Task: estimate the PET-OMat-S (machine-learned potential) result for Li$_\text{Ag}$ in tetragonal AgCuAl$_{2}$ [P4mm, tetragonal] (1 in 8).
Answer: substitution energy -0.53 eV

Q: What does Stillinger-Weber (force field) give for rhombohedral HgZnSSe [R3m, rhombohedral]?
A: The softest optical mode frequency at q = 0 (negative if unstable) is 68.91 cm^-1.

Task: estimate the PW91 result for the rhombohedral BaCaF$_{4}$ (11$\bar{2}$0) surface [R$\bar{3}$m, rhombohedral] (4.1 Å film) (remark: doubtful: it includes the strain energy of another functional's geometry).
Answer: γ$_{surf}$ 0.29 J m-2

Q: What does PBEsol give for trigonal Fe$_{2}$Ni [P$\bar{3}$m1, trigonal]?
A: The net magnetization is 1.97 Bohr magnetons per atom.

Q: What does r²SCAN give for the (110) surface of MgV2O6 [C2/m] (12.7 Å film)?
A: The E$_{vac}$ − E$_{CBM}$ is 4.79 eV.

Q: What does RPBE give for the (110) surface of HfTiN2 [P4/mmm] (4.4 Å film)?
A: The electronic DOS in a window of about ±0.2 eV centered on the Fermi energy is 0.531 states/eV per atom.

Q: What does PBEsol give for V$_\text{Ba}^{×}$ in cubic Ba$_{2}$ZrTiO$_{6}$ [Fm$\bar{3}$m, cubic] (40-atom cell)?
A: The computed electronic gap between occupied and empty levels is 0.000 eV.

Task: estimate the LDA result for N substituting for C (site 2 of 2) in SnC [P63mc] (6.25% N).
Answer: computed maximum bandgap in the neighbourhood of the Fermi energy 0.708 eV and computed electronic gap between occupied and empty levels 0.000 eV

Task: estimate the r2SCAN+rVV10 result for monoclinic AlIn$_{2}$GaTeSe$_{3}$ [Cm, monoclinic] (remark: doubtful: it includes the strain energy of another functional's geometry).
Answer: In$_{3}$GaTeSe$_{3}$–Al$_{3}$GaTeSe$_{3}$ mixing energy (Cm endmembers as reference) 11.34 meV atom⁻¹

Q: What does PBEsol give for the (1 0 0) facet of tetragonal LiZnPS$_{4}$ (lithium zinc thiophosphate) [I$\bar{4}$, tetragonal] (8.6 Å film)?
A: The valence band maximum below the vacuum level is 6.25 eV.

Task: estimate the rev-vdW-DF2 result for Se$_\text{As}$ in pyrite-type silicon diarsenide (1 in 16).
Answer: electronic DOS in a window of about ±0.4 eV centered on the Fermi energy 0.213 states/eV per atom

Q: What does r²SCAN give for monoclinic GeSiN$_{2}$O [Cc, monoclinic]?
A: The computed maximum bandgap in the neighbourhood of the Fermi energy is 4.582 eV and the computed electronic gap between occupied and empty levels is 4.582 eV.

Q: What does MACE-MPA-0 (machine-learned potential) give for the orthorhombic Co$_{3}$Pd (1 1 0) surface [Pmmm, orthorhombic] (6.2 Å film)?
A: The γ$_{surf}$ is 1.74 J m-2.

Q: What does r2SCAN+rVV10 give for a 2D sheet of rhombohedral ScSbSeTe$_{2}$ [R3m, rhombohedral] (1 layer) (remark: doubtful)?
A: The E$_{vac}$ − E$_{CBM}$ is 3.27 eV.

Task: estimate the Stillinger-Weber (force field) result for triclinic CdHg$_{7}$Zn$_{2}$Te$_{10}$ [P1, triclinic].
Answer: Voigt–Reuss–Hill shear modulus 15.89 GPa, E$_{VRH}$ 42.59 GPa, highest Gamma-point phonon wavenumber of the calculated cell 255.6 cm^-1 and Cd$_{4}$ZnTe$_{5}$–Hg$_{4}$ZnTe$_{5}$ mixing energy (Cm endmembers as reference) -0.025 meV atom⁻¹

Task: estimate the LAK result for the monoclinic Bi$_{3}$SbSeTe$_{5}$ (0 1 0) surface [Cm, monoclinic] (4.3 Å film).
Answer: valence band maximum below the vacuum level 4.70 eV

Task: estimate the PBEsol result for the rhombohedral AlBN$_{2}$ (11$\bar{2}$0) surface [R3m, rhombohedral] (8.5 Å film).
Answer: computed direct gap E$_{g}$,dir 2.580 eV

Task: estimate the PBEsol result for the (1 1 0) facet of cubic TiSi (titanium monosilicide) [Fm$\bar{3}$m, cubic] (7.1 Å film).
Answer: γ$_{surf}$ 2.18 J m-2

Q: What does r²SCAN give for the (1 1 0) facet of cubic NaH (sodium hydride) [Fm$\bar{3}$m, cubic] (8.5 Å film)?
A: The γ$_{surf}$ is 0.53 J m-2.

Q: What does r²SCAN give for V$_\text{O}^{×}$ (4-fold site) in monoclinic Sr$_{2}$HfSnO$_{6}$ [C2/m, monoclinic] (30-atom cell)?
A: The largest displacement magnitude among host-lattice atoms is 0.424 Å.

Task: estimate the PBEsol result for rhombohedral InAu$_{3}$O$_{2}$ [R$\bar{3}$m, rhombohedral].
Answer: lattice parameter along the a axis 6.248 Å, c-axis length 10.05 Å, ρ 10.81 g/cc, average nearest-neighbor distance 2.095 Å and shortest interatomic distance 2.030 Å

Task: estimate the PBEsol result for Ga substituting for Si (site 5 of 9) in GeSi9 [R3m] (1 in 36) (remark: doubtful).
Answer: total magnetic moment per cell 0.465 Bohr magnetons and largest atomic spin magnetic moment 0.045 Bohr magnetons

Q: What does PBE+D3(BJ) give for a 2D sheet of rhombohedral ZrCl (zirconium monochloride) [R$\bar{3}$m, rhombohedral] (3 layers) (remark: doubtful)?
A: The electronic DOS in a window of about ±0.2 eV centered on the Fermi energy is 0.239 states/eV per atom.

Task: estimate the SCAN result for orthorhombic WHf$_{2}$MoSe$_{8}$ [Pmm2, orthorhombic] (remark: doubtful: it includes the strain energy of another functional's geometry).
Answer: formation energy -0.82 eV per atom

Task: estimate the PBEsol result for a 2D sheet of Zr$_{4}$S$_{4}$Te$_{3}$Se.
Answer: average nearest-neighbor distance 2.633 Å, avg. distance from Se to its 3 NNs 2.687 Å and avg. distance from Te to its 3 NNs 2.912 Å

Q: What does PET-MAD-S 1.6 (machine-learned potential) give for ZrSiC2 [R3m] (remark: doubtful: the cell is unstable against strain in DFT)?
A: The bulk modulus is 157 GPa.

Q: What does rev-vdW-DF2 give for monoclinic SnGeSe$_{2}$ [P2$_{1}$/m, monoclinic]?
A: The computed direct gap E$_{g}$,dir is 0.780 eV.

Q: What does PBE+D3 give for rhombohedral Al$_{4}$P$_{3}$As [R3m, rhombohedral]?
A: The m$_{e}$* is 0.33 mₑ.

Task: estimate the PBE result for monoclinic Ru$_{2}$GaP [P2$_{1}$, monoclinic] (remark: doubtful: it includes the strain energy of another functional's geometry).
Answer: formation energy -0.41 eV per atom

Q: What does rev-vdW-DF2 give for V$_\text{Te}^{×}$ (next to 3 W) in hexagonal TaWTe$_{4}$ [P$\bar{6}$m2, hexagonal] (24-atom cell)?
A: The mean radial displacement of the defect's first coordination shell (positive outward) is -0.196 Å and the largest displacement magnitude among host-lattice atoms is 0.252 Å.

Task: estimate the PBE result for V$_\text{Zn}^{×}$ (site 1 of 3) in trigonal CdZn$_{3}$O$_{4}$ [P3m1, trigonal] (32-atom cell) (remark: doubtful: the moment doesn't fit the electron count, so bands are partly filled on this k-mesh).
Answer: total magnetic moment per cell 1.76 Bohr magnetons and largest atomic spin magnetic moment 0.277 Bohr magnetons

Q: What does PBE give for Cd substituting for In (site 2 of 2) in InGaAlN3 [Cm] (1 in 6)?
A: The substitution energy is 2.13 eV.